Calculated properties

Nb cluster with 4 atoms on Al(111), lowest-energy structure found, unreacted with the surface / r2SCAN+rVV10 (remark: this method missed its lab check; rests on an intact structure that is metastable against reacting with the surface) / energy gain per atom on clustering of isolated adatoms (positive if clustering is favourable) 1.45 eV / binding energy of one atom to the rest of the adsorbed cluster, relative to an isolated adatom (positive if bound) 1.60 eV / formation energy per metal atom (reference: bulk metal) 1.65 eV / cohesive energy per atom of the adsorbed cluster, including its bonding to the surface, vs. free atoms (positive = bound) 5.11 eV / energy to split into supported clusters of 2 and 2 atoms 1.64 eV
sphalerite-type AlN with Ca and Ge occupying 25% and 25% of the cation sublattice, respectively, relaxed lattice parameters and positions (zero stress), one Al24Ca12Ge12N48 SQS, no configurational averaging / r2SCAN+rVV10 (remark: not checked against measurements) / total energy relative to the wurtzite structure 100.5 meV per formula unit
β-silicon nitride, Al at the Si position next to a N-site vacancy, N site with Si coordination number 3 and average bond distance 1.74 Å, supercell moment 1 μB for charge -1, 0 μB for charge -2 / DD-r2SCAN + one-dimensional multiphonon theory with HSE06 coupling (remark: the pair isn't bound at some charges; other routes probably dominate; such values missed their lab check badly, and real capture can be far faster) / direct nonradiative multiphonon electron capture cross section at T = 300 K, initial charge state -1 7.6e-24 cm²
V_Si near the polar-face nitrided SiO2–4H-SiC interface, Si-face 4H-SiC(0001)/nitrided SiO2 interface 1, 3.2 Å on the 4H-SiC side / r²SCAN (remark: one site in one model; a metastable level in HSE06; the same calculation in HSE06 missed its lab check) / E(-1/-2) − EV in terms of the 4H-SiC valence band edge 1.71 eV
initially clean Si(100)-p(2×2) buckled-dimer surface with Cl at a coverage of 10.2 × 10¹⁴ cm⁻², one impact of a neutral 15 eV Ar atom, incidence angle 0° from the normal, aiming point displaced 0.1 Å from the centre of the widest gap between the outermost atoms, closest approach of the incident line 0.29 Å to Cl 1.1 Å down and 0.60 Å to Si 3.0 Å down from the top, substrate temperature 0 K, depths taken below the uppermost host atom, with negative values above it / r2SCAN molecular dynamics (remark: one trajectory, not a mean) / distance from the projectile to the nearest atom at 1.3 fs 3.68 Å / distance from the projectile to the nearest atom at 8.9 fs 3.03 Å / distance from the projectile to the nearest atom at 16.7 fs 2.40 Å / distance from the projectile to the nearest atom at 25.2 fs 1.86 Å / distance from the projectile to the nearest atom at 29.7 fs 1.79 Å / distance from the projectile to the nearest atom at 53.5 fs 3.14 Å
p(2×2)-O on Ir(111) at a quarter monolayer in fcc hollows, band of the skeletal bend at CH bonded to two C and Ru (mixed with the antisymmetric Ru-C stretch of CH bonded to two C and Ru; 2 modes per cell) at the reacting site after the step RuCp2 → Ru(C5H5)* + C5H5*, 1.0 nm² surface cell / r2SCAN+rVV10 (remark: such values missed their lab check in r2SCAN+rVV10; the product may have lower forms) / intensity-weighted ⟨ν̃_harm⟩ 585 cm^-1 / harmonic wavenumber after deuteration (H → D) 517 cm^-1
gas-phase conversion of CoCl2 to Co(HCOO)Cl via protonolysis by HCOOH with release of HCl / ωB97X-D3(BJ) / entropy change from the separated reactants to the quartet transition state at 298 K and 1 bar -144.4 J/(mol K) / zero-point part of the activation enthalpy, quartet route, from infinitely separated reactants -8.3 kJ/mol
amorphous indium-gallium oxide (1:2 In:Ga), O atom (neighbours Ga at 1.85 Å (which has 4 O), Ga at 1.89 Å (5 O), Ga at 1.94 Å (5 O); 2.37 Å from the defect) at an O vacancy with one H 4.3 Å away (charge +1; as H on metal; the missing O was bonded to 1 In and 2 Ga; the metals nearest to the vacant site are Ga at 1.9 Å, In at 2.0 Å, Ga at 2.3 Å, In at 2.9 Å and Ga at 3.5 Å) / LAK ΔSCF on r2SCAN geometries (remark: not checked against measurements; a learned potential made the glass; without the cell's charged background, about 0.2 eV higher per unit of positive charge) / O 1s binding energy relative to the average for oxygen in the defect-free film -0.18 eV
step Cu(acac)2* → Cu(acac)* + acac* on the (001) face of θ-CuAl2 with Al termination, precovered by 2.7 CH3CH(CH2)CH3 adsorbates per nm², 1.83 nm² cell, acac: acetylacetonate / optB88-vdW//rev-vdW-DF2 (remark: the same calculation in rev-vdW-DF2 missed its lab check on clean surfaces' barriers; the surface itself rearranges; the layer rearranges into a higher form than its reference, and a lower one may exist; it may split as it lands; the search may have missed a lower arrangement of the layer) / Ea from the adsorbed reactant 0.33 eV
In-Ga-Zn oxide (amorphous, 4:2:3 metal atomic ratio), O atom (bonded to 2 In, 1 Ga and 1 Zn; 2.66 Å from the defect) at an O vacancy with one H 3.4 Å away (charge -1; as H on metal; the missing O was bonded to 1 In, 1 Ga and 2 Zn; the metals nearest to the vacant site are In at 1.4 Å, In at 2.1 Å, In at 2.1 Å, Zn at 3.0 Å and Ga at 3.4 Å) / r²SCAN (remark: not checked against measurements; a learned potential made the glass; metals trap two of the electrons, and in HSE06 such forms are almost never as stable as charge +1; without the cell's charged background, about 0.2 eV higher per unit of positive charge; with the core hole its sign may differ) / O 1s binding energy shift without final-state effects, relative to the O average in the defect-free film 0.68 eV / initial-state O 1s core-level binding energy shift relative to the same atom in the defect-free structure -0.26 eV
homogeneous gas-phase step Cu(Me-amd) + CH3 ⟶ Cu(CH3NC(CH3)NCH2) + CH4, with Me-amd = N,N'-dimethylacetamidinate, Me-amd: N,N'-dimethylacetamidinate / ωB97X-D3(BJ) / first reactant's reacting C–H bond length 1.10 Å / Mayer bond order of the reacting C-H bond in the first reactant 0.97 / q(Cu) (Hirshfeld, reactant 1) 0.38 e / partial charge on the reacting carbon atom of the first reactant (Hirshfeld) -0.08 e
reaction Ru(chd)(CO)3* → Ru(chd)(CO)2* + CO* on Ru(10-15) precovered with 1.2 chd per nm², 1.69 nm² cell, chd: 1,3-cyclohexadiene / harmonic transition-state theory on r2SCAN+rVV10//rev-vdW-DF2 (remark: the same calculation in rev-vdW-DF2 missed its lab check on clean surfaces' barriers; an adsorbed state may be short-lived; may be too fast, as any rise to the separated fragments isn't counted) / log10 of the forward rate constant in s⁻¹ at 200 °C 11.2 / log10 of the forward rate constant in s⁻¹ at 300 °C 11.2 / log10 of the forward rate constant in s⁻¹ at 400 °C 11.3
gaseous IrO3, name: iridium trioxide / G0W0@ωB97X-D3(BJ)//ωB97X-D3(BJ) (remark: not checked against measurements) / IE of occupied level 1, numbered from the top with degenerate levels merged 10.6 eV / IE of occupied level 2, numbered from the top with degenerate levels merged 11.8 eV / IE of occupied level 3, numbered from the top with degenerate levels merged 12.6 eV / IE of occupied level 4, numbered from the top with degenerate levels merged 12.7 eV / IE of occupied level 5, numbered from the top with degenerate levels merged 13.0 eV / IE of occupied level 6, numbered from the top with degenerate levels merged 13.5 eV
cristobalite-like germanium diselenide (I-42d, no. 122), Ni interstitial / r2SCAN+rVV10 with HSE06 band edges (remark: a lower state may be missing; such peaks were too low in GaN) / PL band maximum ħω_max for radiative capture of a VBM hole in charge state 0 1.04 eV
germanium, substitutional Pd atom, ground-state structure at each charge state q / HSE / P_min (q = +1, EF at VBM), lowest principal value of the elastic dipole tensor Pij (P > 0 for expansion) -3.5 eV / second-largest principal value of the elastic dipole tensor Pij at q = +1 with the Fermi level at the valence band edge (positive sign for expansion) -2.4 eV / P1 in the +1 charge state for EF = Ev (elastic dipole principal values ordered P1 ≥ P2 ≥ P3, positive for dilatation of the crystal) 5.2 eV
reaction NiCp(NO)* → Ni(cyclo[CCHCHCHCH])(NO)* + H* on Al/Ni-terminated NiAl(110) precovered with 3.0 (Cp) per nm², supercell area of 1.64 nm² / harmonic transition-state theory on rev-vdW-DF2 (remark: this method missed its lab check on clean surfaces' barriers; any barrier to entering the layer is left out; may be too fast, as any rise to the separated fragments isn't counted) / log10(sr) at 300 °C, with sr the reactive sticking coefficient without blocking by the layer -5.9
Ti(CH3CH(CH3)O)4 adsorbed on Si-terminated C54-TiSi2(111) precovered with 7.7 Cl per nm², supercell area of 1.82 nm² / RPBE//rev-vdW-DF2 (remark: the same calculation in rev-vdW-DF2 missed its lab check on clean surfaces; the surface itself rearranges; an adsorbed state may be short-lived; may include a further rebuilding of the surface; the clean surface was searched harder than the layer; it binds differently on the clean surface) / change in E_ads with respect to the pristine surface (positive = less strongly bound) 0.04 eV
ZrO2 (P21/c), cleavage on the (010) plane, baddeleyite structure, axes a < b < c, β = 99°, cut between atomic planes 0.08 Å apart, with O outermost on both sides / r²SCAN / normal traction Tn at rigid opening δ = 0.15 Å 22.6 GPa / normal traction Tn at rigid opening δ = 0.3 Å 35.6 GPa / normal traction Tn at rigid opening δ = 0.45 Å 41.4 GPa / normal traction Tn at rigid opening δ = 0.56 Å 42.5 GPa / normal traction Tn at rigid opening δ = 0.6 Å 42.3 GPa / normal traction Tn at rigid opening δ = 0.8 Å 38.9 GPa
amorphous In-Ga-Zn oxide (In:Ga:Zn = 2:1:2), O atom (bonded to 2 In, 1 Ga and 1 Zn; 3.75 Å from the defect) at interstitial H (charge +1; as a hydroxyl; nearest metals Zn at 2.5 Å, In at 2.7 Å, Zn at 2.7 Å, In at 2.8 Å and In at 3.5 Å) / r²SCAN (remark: such values missed their lab check; a learned potential made the glass; includes a lasting rearrangement of the glass) / electric quadrupole coupling constant C_Q of the O-17 nucleus 1.65 MHz / η (EFG) 0.26
IGZO (P2/m, no. 10), Sn at the Ga position next to a Ga-site vacancy, cation-ordered structure, total magnetic moment 1 μB for q = -1 and 0 μB for q = -2 / HSE (remark: one charge is never the lowest (negative U); the carrier changes its orbital on the way; from an extrapolated curve; such barriers missed their lab check, and real ones can be far lower) / classical hole capture barrier at charge -2 from the configuration coordinate diagram 0.09 eV
Si-Si bond cleavage in Si(NH2)3-SiH3 by HF2⁻ in aqueous solution (Si-rich SiN_x cluster model), explicit solvation by 3 further H2O, 1 mol dm⁻³ etchant, by an associative mechanism / LC-ωPBE-D3(BJ)/SMD//B3LYP-D4 (remark: this method missed its lab check) / free energy of the third intermediate, with the bond cleaved and a new group attached to the centre, with respect to the isolated reactants at 25 °C -15.7 kJ/mol / fourth transition-state free energy with respect to infinitely separated reactants (hydrogen transfer, 25 °C) 6.9 kJ/mol / G_rel of the product complex (25 °C, reference: infinitely separated reactants) -121.0 kJ/mol
amorphous indium-zinc oxide (1:2 In:Zn), Zn atom (bonded to 4 O; to 5 O without the defect; 3.47 Å from the defect) at interstitial H (charge -1; as a hydroxyl; nearest metals Zn at 2.2 Å, Zn at 2.2 Å, Zn at 2.6 Å, In at 2.7 Å and In at 2.9 Å) / LAK on r2SCAN geometries (remark: such values missed their lab check; a learned potential made the glass; it may ionize in a larger cell; metals trap two of the electrons, and in HSE06 such forms are almost never as stable as charge +1) / ⁶⁷Zn quadrupole coupling C_Q (eQV_zz/h) 15.4 MHz
gaseous Ru(allyl)Cl(CO)2, name: (allyl)dicarbonylchlororuthenium / G0W0@ωB97X-D3(BJ)//ωB97X-D3(BJ) (remark: not checked against measurements) / IE of occupied level 1, numbered from the top with degenerate levels merged 9.1 eV / IE of occupied level 2, numbered from the top with degenerate levels merged 9.6 eV / IE of occupied level 3, numbered from the top with degenerate levels merged 10.2 eV / IE of occupied level 4, numbered from the top with degenerate levels merged 10.8 eV / IE of occupied level 5, numbered from the top with degenerate levels merged 11.0 eV / IE of occupied level 6, numbered from the top with degenerate levels merged 11.5 eV
BCl3 adsorbed on bare α-Al2O3(1-102), coverage 0.82 per nm², intact / r2SCAN+rVV10 (remark: not checked against measurements) / energy of adsorption, negative when adsorption is favorable -2.74 eV